First-principles data

triniobium aluminide in Pm3̄n, no. 223, self-supporting film (orientation (111), thickness 1.09 nm), 15 atomic layers thick, Al-terminated top and bottom, current in the [101̄] direction at 300 K; PBEsol on rescaled r²SCAN geometries (remark: not checked against measurements); width-normalized ballistic conductance 3.25 G₀/nm; ballistic conductance normalised to cross-sectional area 0.233 ×10¹⁵ S/m²; (G_bal/A)/(G_bal/A)_bulk 0.235; electrical conductivity normalized to the bulk value for the same constant relaxation time 0.110
ditantalum silicide in I4/mcm, no. 140, self-supporting film (orientation (101), thickness 0.78 nm), 12 atomic layers thick, terminated on each side by Ta 0.34 Å above the next Si plane before relaxation, current in the [11̄1̄] direction at 300 K; RPBE on rescaled r²SCAN geometries (remark: not checked against measurements); ballistic-limit G/W (chemical potential shift Δμ = -0.2 eV) 3.83 G₀/nm; ballistic-limit G/W (chemical potential shift Δμ = -0.1 eV) 4.09 G₀/nm; ballistic-limit G/W (chemical potential shift Δμ = +0.1 eV) 3.76 G₀/nm; ballistic-limit G/W (chemical potential shift Δμ = +0.2 eV) 3.80 G₀/nm
W2N in I41/amd, free-standing 0.39 nm thick (001) film, 6 atomic layers, both faces W-terminated and cut 0.14 Å above the next N layer, 300 K, current along the more conductive in-plane <100> axis; RPBE on rescaled r²SCAN geometries (remark: not checked against measurements); width-normalized ballistic conductance 4.37 G₀/nm; ballistic conductance normalised to cross-sectional area 0.855 ×10¹⁵ S/m²; (G_bal/A)/(G_bal/A)_bulk 0.969; electrical conductivity normalized to the bulk value for the same constant relaxation time 1.25
Ag in Fm-3m, free-standing 1.19 nm thick (111) film, 5 atomic layers, with 6.9 H atoms/nm² adsorbed in an ordered layer on the top face, 300 K, current along [1-21]; PBEsol on rescaled r²SCAN geometries (remark: not checked against measurements); ballistic-limit G/W (chemical potential shift Δμ = -0.2 eV) 11.1 G₀/nm; ballistic-limit G/W (chemical potential shift Δμ = -0.1 eV) 9.79 G₀/nm; ballistic-limit G/W (chemical potential shift Δμ = +0.1 eV) 9.63 G₀/nm; ballistic-limit G/W (chemical potential shift Δμ = +0.2 eV) 10.3 G₀/nm